DFT results

AMSET without the carriers' screening of phonons (r2SCAN's bands fitted to HSE06's, with spin-orbit coupling) predicts that 3R-copper indium oxide has a polar optical phonon (POP) fraction of intrinsic electron scattering at 900 K of 95 %, a ratio of the maximum n-type power factor along the best axis to the worst-axis power factor at the same carrier concentration (AMSET, 900 K) of 1.3, an AMSET-calculated best-axis power factor (PF) at 900 K, maximized over electron concentration of 5.5 μW/(cm K²), an electron conductivity σ_n at 900 K (10¹⁹ electrons/cm³, AMSET) of 22 S/cm and an AMSET carrier mobility at an n-type doping level of 10¹⁹ cm⁻³ and T = 900 K of 14 cm2/V·s.